First-principles data

According to r2SCAN-D4/SMD//B3LYP-D4 with no outer waters, the aqueous equilibrium [SiF2(OH)2] + HF ⇌ [SiF3(OH)(H2O)] (remark: not checked against measurements, and ωB97M-V/SMD's mean absolute error on binding constants is 8.1 log units) has a decimal logarithm of the equilibrium constant K at 25 °C of 2.0.
At the r2SCAN-D4/SMD//B3LYP-D4 with 12 explicit outer waters level, the aqueous equilibrium [Ti(OH)4(H2O)2] + H3P2O7⁻ + H⁺ ⇌ [TiO(H2P2O7)(H2O)3] + 2 H2O (ligand, in any protonation state: pyrophosphate) (remark: not checked against measurements, and ωB97M-V/SMD's mean absolute error on binding constants is 1.8 log units; a species often fell apart among outer waters) shows a decimal logarithm of the equilibrium constant K at 25 °C of 7.8.
At the r2SCAN-D4/SMD//B3LYP-D4 with 12 explicit outer waters level, the reaction [SiF₄(OH)₂]²⁻ + HF ⇌ [SiF₅(OH)]²⁻ + H₂O in aqueous solution (remark: not checked against measurements, and ωB97M-V/SMD's mean absolute error on binding constants is 1.8 log units) shows a decimal logarithm of the equilibrium constant K at 25 °C of 7.8.
According to ωB97M-V/SMD//B3LYP-D4 with no outer waters and a literature proton hydration energy, the aqueous equilibrium [Hf(OH)2(H2O)6]²⁺ + NO3⁻ + H⁺ ⇌ [Hf(NO3)(OH)(H2O)5]²⁺ + 2 H2O (ligand, in any protonation state: nitrate) (remark: not checked against measurements, and ωB97M-V/SMD's mean absolute error on binding constants is 8.1 log units) has a decimal logarithm of the equilibrium constant K at 25 °C of 1.2 and a standard reaction free energy ΔG° at 25 °C of -6.7 kJ/mol.
According to ωB97M-V/SMD//B3LYP-D4 with 12 explicit outer waters plus a DLPNO-CCSD(T) correction found without them, the aqueous equilibrium [SiO(OH)3]⁻ + C2H5NO2 ⇌ [Si(C2H3NO2)(OH)3]⁻ + H2O (ligand, in any protonation state: acetohydroxamate) (remark: not checked against measurements, and ωB97M-V/SMD's mean absolute error on binding constants is 1.8 log units) has a decimal logarithm of the equilibrium constant K at 25 °C of 2.0.
According to r2SCAN-D4/SMD//B3LYP-D4 with no outer waters, the substitution step from [Sb(OH)₄]⁻ to [SbF(OH)₃]⁻ in water (HF consumed, H₂O released) (remark: not checked against measurements, and ωB97M-V/SMD's mean absolute error on binding constants is 8.1 log units) has a decimal logarithm of the equilibrium constant K at 25 °C of 12.0.
According to ωB97M-V/C-PCM//B3LYP-D4 with no outer waters, the formation of [NbF₅(H₂O)₂] from [NbF₄(OH)(H₂O)] and HF in aqueous solution (remark: not checked against measurements, and ωB97M-V/SMD's mean absolute error on binding constants is 8.1 log units) has a decimal logarithm of the equilibrium constant K at 25 °C of 1.7.
At the PBE0-D3(BJ)/SMD//B3LYP-D4 with 12 explicit outer waters level, the complexation reaction [Si(OH)₄] + C₂H₅NO₂ ⇌ [Si(C₂H₄NO₂)(OH)₃] + H₂O in aqueous medium (ligand, in any protonation state: acetohydroxamate) (remark: not checked against measurements, and ωB97M-V/SMD's mean absolute error on binding constants is 1.8 log units) shows a decimal logarithm of the equilibrium constant K at 25 °C of -3.0.
At the DLPNO-CCSD(T)/CBS//B3LYP-D4 plus ωB97M-V/SMD solvation with no outer waters and a literature proton hydration energy level, the aqueous equilibrium [Ge(OH)4] + Cl⁻ + H⁺ ⇌ [GeCl(OH)3] + H2O (remark: not checked against measurements, and ωB97M-V/SMD's mean absolute error on binding constants is 8.1 log units) shows a decimal logarithm of the equilibrium constant K at 25 °C of 5.8.
According to ωB97M-V/SMD//B3LYP-D4 with no outer waters, the reaction of [Hf(OH)₄(H₂O)₂] with C₄H₆O₆ in water to give [Hf(C₄H₃O₆)(OH)(H₂O)₃] and 2 H₂O (ligand, in any protonation state: L-tartrate) (remark: not checked against measurements, and ωB97M-V/SMD's mean absolute error on binding constants is 8.1 log units) has a decimal logarithm of the equilibrium constant K at 25 °C of 10.8 and a standard reaction free energy ΔG° at 25 °C of -61.6 kJ/mol.
According to PBE0-D3(BJ)/SMD//B3LYP-D4 with 12 explicit outer waters, the aqueous equilibrium [B(HO2)(OH)3]⁻ + H2O2 ⇌ [B(HO2)2(OH)2]⁻ + H2O (ligand, in any protonation state: peroxide) (remark: not checked against measurements, and ωB97M-V/SMD's mean absolute error on binding constants is 1.8 log units) has a decimal logarithm of the equilibrium constant K at 25 °C of 3.1.
According to r2SCAN-D4/SMD//B3LYP-D4 with no outer waters and a literature proton hydration energy, the aqueous equilibrium [MoO(OH)4]⁻ + Cl⁻ + H⁺ ⇌ [MoOCl(OH)3(H2O)]⁻ (remark: not checked against measurements, and ωB97M-V/SMD's mean absolute error on binding constants is 8.1 log units) has a decimal logarithm of the equilibrium constant K at 25 °C of 8.5.
At the ωB97M-V/C-PCM//B3LYP-D4 with no outer waters level, the substitution step from [WO₃(OH)]⁻ to [WO₂(O₂)(OH)]⁻ in water (H₂O₂ consumed, H₂O released) (ligand, in any protonation state: peroxide) (remark: not checked against measurements, and ωB97M-V/SMD's mean absolute error on binding constants is 8.1 log units) shows a decimal logarithm of the equilibrium constant K at 25 °C of 6.1.
According to ωB97M-V/SMD//B3LYP-D4 with no outer waters, the formation of [Zr(H₃SiO₄)₂(OH)₂(H₂O)₃] from [Zr(H₃SiO₄)(OH)₃(H₂O)₂] and H₄SiO₄ in aqueous solution (ligand, in any protonation state: silicate) (remark: not checked against measurements, and ωB97M-V/SMD's mean absolute error on binding constants is 8.1 log units) has a decimal logarithm of the equilibrium constant K at 25 °C of -0.4 and a standard reaction free energy ΔG° at 25 °C of 2.1 kJ/mol.
At the ωB97M-V/C-PCM//B3LYP-D4 with no outer waters level, the complexation reaction [Sb(OH)₃] + C₄H₆O₆ ⇌ [Sb(C₄H₄O₆)(OH)(H₂O)] + H₂O in aqueous medium (ligand, in any protonation state: L-tartrate) (remark: not checked against measurements, and ωB97M-V/SMD's mean absolute error on binding constants is 8.1 log units) shows a decimal logarithm of the equilibrium constant K at 25 °C of 2.6.
According to ωB97M-V/SMD//B3LYP-D4 with 12 explicit outer waters plus a DLPNO-CCSD(T) correction found without them, the reaction [GeF₃(OH)₃]²⁻ + HF ⇌ [GeF₄(OH)₂]²⁻ + H₂O in aqueous solution (remark: not checked against measurements, and ωB97M-V/SMD's mean absolute error on binding constants is 1.8 log units) has a decimal logarithm of the equilibrium constant K at 25 °C of 5.5.
At the PBE0-D3(BJ)/SMD//B3LYP-D4 with no outer waters level, the aqueous equilibrium [Ge(OH)4] + H3PO4 ⇌ [Ge(H2PO4)(OH)3(H2O)] (ligand, in any protonation state: phosphate) (remark: not checked against measurements, and ωB97M-V/SMD's mean absolute error on binding constants is 8.1 log units) shows a decimal logarithm of the equilibrium constant K at 25 °C of -1.9.
At the ωB97M-V/SMD//B3LYP-D4 with 12 explicit outer waters level, the aqueous equilibrium [Hf(OH)4(H2O)2] + CH3O3S⁻ + H⁺ ⇌ [Hf(CH3O3S)(OH)3(H2O)2] + H2O (ligand, in any protonation state: methanesulfonate) (remark: not checked against measurements, and ωB97M-V/SMD's mean absolute error on binding constants is 1.8 log units) shows a decimal logarithm of the equilibrium constant K at 25 °C of 5.8 and a standard reaction free energy ΔG° at 25 °C of -33.3 kJ/mol.
At the ωB97M-V/C-PCM//B3LYP-D4 with no outer waters and a literature proton hydration energy level, the aqueous ligand substitution [VO₂Cl(H₂O)₃] + H⁺ + Cl⁻ → [VOCl₂(OH)(H₂O)₂] + H₂O (remark: not checked against measurements, and ωB97M-V/SMD's mean absolute error on binding constants is 8.1 log units) shows a decimal logarithm of the equilibrium constant K at 25 °C of -0.1.
At the r2SCAN-D4/SMD//B3LYP-D4 with no outer waters level, the substitution step from [Ge(OH)₅]⁻ to [GeF(OH)₄]⁻ in water (HF consumed, H₂O released) (remark: not checked against measurements, and ωB97M-V/SMD's mean absolute error on binding constants is 8.1 log units) shows a decimal logarithm of the equilibrium constant K at 25 °C of 10.5.
At the r2SCAN-D4/SMD//B3LYP-D4 with 12 explicit outer waters level, the aqueous equilibrium [VOF2(OH)(H2O)2] + HF ⇌ [VOF3(H2O)2] + H2O (remark: not checked against measurements, and ωB97M-V/SMD's mean absolute error on binding constants is 1.8 log units; a species may have a lower form) shows a decimal logarithm of the equilibrium constant K at 25 °C of 1.0.
At the ωB97M-V/SMD//B3LYP-D4 with no outer waters level, the formation of [VO(C₂O₄)(OH)(H₂O)₂] from [VO(OH)₃] and C₂H₂O₄ in aqueous solution (ligand, in any protonation state: oxalate) (remark: not checked against measurements, and ωB97M-V/SMD's mean absolute error on binding constants is 8.1 log units) shows a decimal logarithm of the equilibrium constant K at 25 °C of -0.2 and a standard reaction free energy ΔG° at 25 °C of 0.9 kJ/mol.
At the r2SCAN-D4/SMD//B3LYP-D4 with 12 explicit outer waters level, the aqueous equilibrium [Zr(OH)4(H2O)2] + C6H8O7 ⇌ [Zr(C6H5O7)(OH)(H2O)4] + H2O (ligand, in any protonation state: citrate) (remark: not checked against measurements, and ωB97M-V/SMD's mean absolute error on binding constants is 1.8 log units) shows a decimal logarithm of the equilibrium constant K at 25 °C of 9.4.
At the ωB97M-V/SMD//B3LYP-D4 with no outer waters level, the aqueous equilibrium [Ge(OH)4] + C6H6O2 ⇌ [Ge(C6H4O2)(OH)2(H2O)] + H2O (ligand, in any protonation state: catecholate) (remark: not checked against measurements, and ωB97M-V/SMD's mean absolute error on binding constants is 8.1 log units) shows a decimal logarithm of the equilibrium constant K at 25 °C of -1.8 and a standard reaction free energy ΔG° at 25 °C of 10.5 kJ/mol.
According to r2SCAN-D4/SMD//B3LYP-D4 with no outer waters and a literature proton hydration energy, the aqueous equilibrium [Zr(OH)2(H2O)6]²⁺ + NO3⁻ + H⁺ ⇌ [Zr(NO3)(OH)(H2O)5]²⁺ + 2 H2O (ligand, in any protonation state: nitrate) (remark: not checked against measurements, and ωB97M-V/SMD's mean absolute error on binding constants is 8.1 log units) has a decimal logarithm of the equilibrium constant K at 25 °C of 3.5.
According to ωB97M-V/SMD//B3LYP-D4 with 12 explicit outer waters plus a DLPNO-CCSD(T) correction found without them, the equilibrium in water between reactants [SbCl(OH)₅]⁻ + Cl⁻ + H⁺ and products [SbCl₂(OH)₄]⁻ + H₂O (remark: not checked against measurements, and ωB97M-V/SMD's mean absolute error on binding constants is 1.8 log units) has a decimal logarithm of the equilibrium constant K at 25 °C of 1.0.
At the ωB97M-V/SMD//B3LYP-D4 with no outer waters level, the aqueous equilibrium [Ti(OH)4(H2O)2] + C6H5NO2 ⇌ [Ti(C6H4NO2)(OH)3(H2O)] + 2 H2O (ligand, in any protonation state: picolinate) (remark: not checked against measurements, and ωB97M-V/SMD's mean absolute error on binding constants is 8.1 log units) shows a decimal logarithm of the equilibrium constant K at 25 °C of 10.4 and a standard reaction free energy ΔG° at 25 °C of -59.3 kJ/mol.
According to r2SCAN-D4/SMD//B3LYP-D4 with 12 explicit outer waters, the aqueous equilibrium [TaF(OH)4(H2O)] + HF ⇌ [TaF2(OH)3(H2O)] + H2O (remark: not checked against measurements, and ωB97M-V/SMD's mean absolute error on binding constants is 1.8 log units) has a decimal logarithm of the equilibrium constant K at 25 °C of 3.7.
At the PBE0-D3(BJ)/SMD//B3LYP-D4 with no outer waters level, the aqueous equilibrium [Si(C6H4O2)(OH)3]⁻ + C6H6O2 ⇌ [Si(C6H4O2)2(OH)]⁻ + 2 H2O (ligand, in any protonation state: catecholate) (remark: not checked against measurements, and ωB97M-V/SMD's mean absolute error on binding constants is 8.1 log units) shows a decimal logarithm of the equilibrium constant K at 25 °C of 4.8.
At the PBE0-D3(BJ)/SMD//B3LYP-D4 with 12 explicit outer waters level, the aqueous equilibrium [Ti(OH)4(H2O)2] + C2H8O7P2 ⇌ [TiO(C2H6O7P2)(H2O)3] + 2 H2O (ligand, in any protonation state: 1-hydroxyethane-1,1-diphosphonate) (remark: not checked against measurements, and ωB97M-V/SMD's mean absolute error on binding constants is 1.8 log units) shows a decimal logarithm of the equilibrium constant K at 25 °C of 13.2.
At the ωB97M-V/C-PCM//B3LYP-D4 with no outer waters and a literature proton hydration energy level, the aqueous equilibrium [WO2Cl(OH)3]²⁻ + Cl⁻ + H⁺ ⇌ [WO2Cl2(OH)2]²⁻ + H2O (remark: not checked against measurements, and ωB97M-V/SMD's mean absolute error on binding constants is 8.1 log units) shows a decimal logarithm of the equilibrium constant K at 25 °C of 8.1.
At the ωB97M-V/SMD//B3LYP-D4 with 12 explicit outer waters level, the complexation reaction [Si(OH)₄] + C₇H₆O₃ ⇌ [Si(C₇H₅O₃)(OH)₃] + H₂O in aqueous medium (ligand, in any protonation state: salicylate) (remark: not checked against measurements, and ωB97M-V/SMD's mean absolute error on binding constants is 1.8 log units) shows a decimal logarithm of the equilibrium constant K at 25 °C of -3.0 and a standard reaction free energy ΔG° at 25 °C of 17.1 kJ/mol.